At the PBEsol on HSE06 geometries level, W_Hf–H_i in ZrHfO4 in Pc (polar orthorhombic phase, Hf and Zr in alternate (001) planes, charge -1, spin 1, about C1 symmetry, nucleus: W with 1 H at 1.70 Å and 6 O at 2.05 to 2.20 Å, part of the defect and with the most spin) (remark: transition-metal guests' couplings missed their lab check; the orbital term is left out, and may be large; the isotropic part lacks core polarization) shows a dipolar hyperfine constant T(¹⁸³W) (A∥ = A_iso + 2T) of 12.0 MHz.